Simulation summary

Crystal	Space group	System	Functional	Remark	Result
TiCo4Ge6	-	(100) film, about 9 Å thick (on the ordered crystal's own axes), with Pd for the outermost Co	DFT (PBEsol)	-	nearest-neighbor distance averaged over all atoms 2.361 Å; geometric thickness (center to center of the outermost atoms) 8.612 Å; nearest-neighbor distance between a substituted site and the rest of the film 2.372 Å
TaRh2	Cmmm	(010)-oriented surface, t_film = 17.9 Å	DFT (PBEsol)	-	E_surf 2.95 J/m²
Sr2IrPt3Al4	P-4m2	neutral Ir self-interstitial (Ir_i), 30-atom supercell	HSE06 hybrid DFT	doubtful: a label or description may not fit the structure that was computed	average DOS within approximately ±0.4 eV of the Fermi level 0.332 states/eV per atom
CuAg5Sn2Sb2	Pm	-	DFT (PBEsol)	-	average distance from Ag to its 10 nearest neighbors 2.940 Å; average distance from Cu to its 10 nearest neighbors 2.844 Å
Sc2AgZn	P4/mmm	Hf substitutional on Sc (Hf_Sc), substitution level 1/16	HSEsol	-	average DOS within approximately ±0.4 eV of the Fermi level 0.543 states/eV per atom
TaSn2SSe5	P3m1	neutral S-on-Se antisite (site 2 of 5), 36-atom cell, from the pure elements	HSE06+D3(BJ)	doubtful: it includes the strain energy of another functional's geometry	E_form -0.26 eV
L12 titanium trialuminide	-	Pt substitutional on Al (Pt_Al), substitution level 1/24	r2SCAN meta-GGA	-	substitutional energy -2.48 eV
Co2Cu5	C2/m	-	DFT (PBEsol)	without LO-TO splitting	top zone-centre optical mode 274 cm^-1
Sc6PtTe2	P31m	neutral Te vacancy, 27-atom cell, from the pure elements	r2SCAN meta-GGA	-	E_form 4.36 eV
Ti2MnFe	P4/mmm	(110)-oriented surface, t_film = 6.2 Å	DFT (PBEsol)	-	nearest-neighbor distance averaged over all atoms 2.489 Å; vertical distance between the film's topmost and bottommost nuclei 4.208 Å; closest atom–atom distance 2.419 Å
MgHgTe2	Pmn21	(100)-oriented surface, t_film = 6.9 Å	HSE06 hybrid DFT	-	nearest-neighbor distance averaged over all atoms 2.760 Å; vertical distance between the film's topmost and bottommost nuclei 5.049 Å; closest atom–atom distance 2.734 Å
Tl2InN3O6	C2	-	DFT (PBEsol)	-	S-wave velocity of the polycrystalline material 1.234 km s⁻¹; Debye temperature from elastic wave velocities 164.9 K
Nb6PtAg	Pm-3	Au substitutional on Ag (Au_Ag), substitution level 1/4	HSE06 hybrid DFT	-	substitutional energy -1.28 eV
Ta2WGe3Si3	C2	(001)-oriented surface, t_film = 13.2 Å	PET-MAD-S 1.6 (machine-learned potential)	-	E_surf 1.82 J/m²
BaCo2Si2	I4/mmm	-	MACE-MPA-0 (machine-learned potential)	without LO-TO splitting	top zone-centre optical mode 342 cm^-1
Ti4C3O	Pm-3m	-	WC	doubtful: it includes the strain energy of another functional's geometry	formation enthalpy -1.40 eV per atom
ZnGaAlS4	I-4	Tl substitutional on Zn (Tl_Zn), substitution level 1/5	DFT-LDA	-	calculated maximum bandgap in the neighbourhood of the Fermi energy 1.366 eV; calculated energy of the lowest unoccupied state relative to the highest occupied state 0.000 eV
TiCu3O4	P2/m	-	r2SCAN meta-GGA	-	maximum local spin moment 0.641 Bohr magnetons
Ca2HfZrSb4	P2/m	Bi substitutional on Sb (Bi_Sb) (next to 3 Ca, 1 Hf and 2 Zr), substitution level 1/16	r2SCAN+SOC	doubtful: it includes the strain energy of another functional's geometry	substitutional energy 0.58 eV
Ti12AgZn3	P4/mmm	Li substitutional on Zn (Li_Zn) (site 1 of 2), substitution level 1/6	PET-OMAD-S (machine-learned potential)	-	substitutional energy 1.52 eV
Mg2Pt9Ag	P4/mmm	Cu substitutional on Mg (Cu_Mg), substitution level 1/4	SOGGA11	-	substitutional energy 1.95 eV
Ti4Co7Ge6	Im-3m	Mn substitutional on Ti (Mn_Ti), substitution level 1/8	r2SCAN meta-GGA	-	average DOS within approximately ±0.4 eV of the Fermi level 0.598 states/eV per atom; spin polarisation in the vicinity of the Fermi level 12.22 %; total spin moment ms of the cell 15.38 Bohr magnetons; maximum local spin moment 3.792 Bohr magnetons
BaMoO3	P63/mmc	neutral missing O atom (v_O) (site 1 of 2), 40-atom supercell	HSE06 hybrid DFT	-	average DOS within approximately ±0.4 eV of the Fermi level 0.332 states/eV per atom
Fr2RbLuF6	Fm-3m	(110)-oriented surface, t_film = 10.2 Å	vdW-DF2	doubtful: it includes the strain energy of another functional's geometry	E_surf 0.37 J/m²
ZnPbSi	F-43m	-	WC	-	mean atomic volume 23.1 Å3/atom
Pt2Ni5	C2/m	(001)-oriented surface, t_film = 5.7 Å	DFT (PBEsol)	-	average DOS within approximately ±0.2 eV of the Fermi level 1.671 states/eV per atom; spin polarisation in the vicinity of the Fermi level -64.25 %; maximum local spin moment 0.847 Bohr magnetons
Sr2IrPt3Ga4	P-4m2	neutral Ga-on-Pt antisite defect (Ga_Pt) (4-fold site), pure-element reservoirs, 30-atom supercell	BLYP	doubtful: it includes the strain energy of another functional's geometry	E_form 1.77 eV
Cs2LiTlCl6	Fm-3m	-	RS-DDH	doubtful	calculated maximum bandgap in the neighbourhood of the Fermi energy 3.870 eV
Mg2RhAu	P4/mmm	-	DFT (PBEsol)	-	B0 111 GPa
HgP2	Pna21	(100) surface, 4.9 Å film	r2SCAN+D3(BJ)+SOC	doubtful: it includes the strain energy of another functional's geometry	E_surf 0.54 J/m²
TaFe	Pm-3m	(110)-oriented surface, t_film = 4.3 Å	EAM (force field)	-	E_surf 2.27 J/m²
IrZn8	-	slab model of the (100) surface, around 8 Å thick, {110} surface in the parent cubic setting, substitutional Hg on the outermost Zn sites	HISS+SOC	-	average DOS within approximately ±0.2 eV of the Fermi level 0.254 states/eV per atom